Simulation summary

| crystal | case | functional | d_min(P–Sb), q = +2 [Å] | off-center displacement of P (charge state +2) [Å] |
|---|---|---|---|---|
| zinc-blende InSb | P_In center | HSE06 | 2.64 | 0.00 |